Calculated properties

At the MN12-SX level, Ga2Al2N3P in Pmm2 shows a calculated band gap of 0.81 eV.

According to r2SCAN+SOC, TaWInC (tantalum tungsten indium carbide) in P-6m2 has a calculated band gap of 0.00 eV.

According to SOGGA, the Ti-Ag compound Ti2Ag3 in C2/m has a calculated band gap of 0.00 eV.

At the hybrid DFT (HSE06) level, LaCuO2 (lanthanum copper oxide) in P63/mmc shows a calculated band gap of 3.99 eV.

According to DFT (PBEsol), γ-P3N5 (at 16 GPa) has a calculated band gap of 2.59 eV. In experiments on P3N5 (amorphous), the optical gap is 5.1 eV (film, approximate value).

According to DFT (r2SCAN), LiNbO3-type ZnGeO3 in R3c has a calculated band gap of 2.46 eV.

At the r2SCAN+rVV10 level, the Mg-Pd-Ag compound MgPd3Ag2 in P-3m1 shows a calculated band gap of 0.00 eV.

According to r2SCAN+D3(BJ), BaCaCdO3 in Cmcm has a calculated band gap of 2.52 eV.

At the GLLB-SC level, Ga2BP3 in P3m1 (+2.4% uniaxial strain along [0001]) shows a calculated band gap of 1.44 eV.

At the DFT-LDA level, AgGaPH in P3m1 (on the lattice of KGaPH) shows a calculated band gap of 0.22 eV.

At the r2SCAN+rVV10 level, ordered PbSe0.25Te0.75 in R-3m shows a calculated band gap of 0.93 eV.

At the DFT (r2SCAN) level, the Ca-Al-Nb-Ir compound CaAlNbIr2 in I-4m2 shows a calculated band gap of 0.00 eV.